Computed values

DFT-HSE06 predicts that the (100) surface of Ti2RuSi2 [P4/mbm] (12.3 Å film) has a WF of 4.4 eV.
DFT-PBEsol gives a (100) film of LaPtRhGe2 (about 8 Å thick (on the ordered crystal's own axes)) a WF of 4.1 eV.
DFT-PBEsol gives Ba1 Ga1 Zn3(100) [I4mm] (4.5 Å slab) a WF of 3.2 eV.
DFT-PBEsol gives body-centered tetragonal Ga(110) (14.0 Å slab) a WF of 4.3 eV. In experiments on Ga (α-Ga, Cmce), the work function is 4.35 eV.
r2SCAN+D4 predicts that a Br$_{S}$ center in a sheet of F1 Ga1 S1 (site fraction 1/12) (remark: doubtful) has a WF of 3.0 eV.
HSEsol gives Ir3 Ni1(110) [Pmmm] (8.7 Å slab) a WF of 5.6 eV.
DFT-HSE06 predicts that the (110) surface of NbRu3Co2Al4 [P4mm] (8.5 Å film) has a WF of 4.6 eV.
optB88-vdW predicts that Au2 Pd2 V1(110) [I4/mmm] (3.9 Å slab) has a WF of 5.2 eV.
DFT-HSE06 gives the (110) surface of Ta2Ru3Al [P4/mmm] (8.8 Å film) a WF of 4.7 eV.
DFT-r2SCAN gives Co1 In1 Ir1 Sc1(110) [F$\bar{4}$3m] (8.9 Å slab) a WF of 4.2 eV.
DFT-HSE06 gives Al1 Fe1 Ga1(100) [I4mm] (12.1 Å slab) (remark: doubtful) a WF of 4.1 eV.
DFT-r2SCAN predicts that a slab model of the (010) surface of Cu1 Ge2 Mg2 Ni1 (film thickness ca. 12 Å, Miller indices {001} in the underlying tetragonal lattice, Cd substitution at the outermost Mg positions) has a WF of 4.3 eV.
r2SCAN+rVV10 predicts that Sc5 Si3(101) [I4/mcm] (7.1 Å slab) has a WF of 3.5 eV.
r2SCAN+SOC gives Ga1 In3 N6 Sc2(100) [C2/m] (14.4 Å slab) a WF of 4.1 eV.
DFT-HSE06 predicts that Hf1 Mg1 Pt1 Zn1(110) [F$\bar{4}$3m] (4.5 Å slab) has a WF of 4.1 eV.
DFT (LDA) gives the (110) surface of IrCoPtAl [P4mm] (3.9 Å film) a WF of 5.1 eV.
DFT-HSE06 predicts that Fe2 Mn1 Ni2(0001) [R$\bar{3}$m] (12.0 Å slab) (remark: doubtful: the cells may be in different spin or electronic states, so their differences needn't come from the stated change) has a WF of 4.5 eV.
DFT-r2SCAN gives a (11-20) film of Mg2Pd3Sb (about 9 Å thick (on the ordered crystal's own axes)) a WF of 4.1 eV.
DFT-PBEsol gives Ir1 Rh1 W1(010) [P2$_1$/m] (10.8 Å slab) a WF of 5.2 eV.
r2SCAN+rVV10 gives Ag1 Ni1 Zn4(100) [C2/m] (4.3 Å slab) a WF of 3.9 eV.
DFT-r2SCAN gives Hf2 N3 Sc1(10$\bar{1}$0) [P$\bar{3}$m1] (11.0 Å slab) a WF of 4.2 eV.
DFT-r2SCAN predicts that Ge3 Y1(100) [Cmcm] (6.0 Å slab) has a WF of 4.2 eV.
DFT-PBEsol predicts that the (010) surface of Sr2Ni2Sn2N [C2/m] (10.4 Å film) has a WF of 3.7 eV.
rev-vdW-DF2 predicts that Hf5 In1(110) [P4/mmm] (8.8 Å slab) has a WF of 4.1 eV.
DFT-r2SCAN gives Au4 In1 Sn2(010) [Pbam] (10.4 Å slab) a WF of 4.5 eV.
DFT-r2SCAN gives Hg1 Sn1 Yb1(11$\bar{2}$0) [P6$_3$mc] (9.6 Å slab) (remark: doubtful: the cells may differ in a second way, such as a distortion that only some of them made, so their differences needn't come from the stated change) a WF of 4.1 eV.
DFT-PBEsol predicts that a (110) film of NiAu2Zn (about 8 Å thick, with Cu for the outermost Au) has a WF of 4.5 eV.
DFT-r2SCAN gives Cu4 Pt1 Rh1(110) [P4/mmm] (5.7 Å slab) a WF of 5.0 eV.
HSE03 predicts that the (010) surface of IrIn [C2/m] (8.9 Å film) has a WF of 4.6 eV.
r2SCAN+D3(BJ)+SOC gives Ga1 Ir1 Mg1 Ti1(110) [F$\bar{4}$3m] (10.9 Å slab) a WF of 4.0 eV.
DFT-HSE06 predicts that Nb1 Rh8(100) [I4/mmm] (8.1 Å slab) has a WF of 4.3 eV.
DFT-PBEsol gives Pt1 Te1 Y2(10$\bar{1}$0) [R$\bar{3}$m] (10.6 Å slab) a WF of 3.5 eV.